{"compound": "BP (boron phosphide)", "system": "(110) slab, t ≈ 10 Å, outermost P atoms replaced with N", "method": "GGA-PBE", "nearest-neighbor distance averaged over all atoms [angstrom]": 1.774, "thickness d from the bottommost to the topmost atom [angstrom]": 7.039, "separation between a replacement atom and the closest atom in the rest of the thin film [angstrom]": 1.543}
{"compound": "WMo2", "space_group": "Fmmm, #69", "method": "WC", "density of states within about 0.2 eV of the Fermi energy [states/eV per atom]": 0.550, "mean magnitude of the group velocity on the Fermi surface [10⁵ m/s]": 7.576}
{"compound": "chalcostibite copper antimony disulfide", "system": "(100)-oriented surface, film 9.2 angstroms in thickness", "method": "PW91", "surface energy [J/m2]": 0.4}
{"compound": "CuNi3Al4", "space_group": "Im-3m", "method": "r²SCAN", "calculated bandgap energy [eV]": 0.0}